{"compound": "alpha-GaN", "system": "fluorine incorporated on the nitrogen sublattice neighboring indium incorporated on the gallium sublattice (F_N–In_Ga), charge +1, spin 1/2, about Cs symmetry, nucleus: Ga with 3 N at 1.90 to 1.91 Å and 1 F at 2.10 Å, 3.33 Å from the atom with the most spin, mean of 2 alike", "method": "DD-PBE0 on HSE06 geometries", "remark": "this charge is never the stable one; the isotropic part lacks core polarization", "A_iso(⁶⁹Ga) [MHz]": 48.7, "⁶⁹Ga anisotropic hyperfine parameter b (A∥ = a + 2b) [MHz]": 11.0}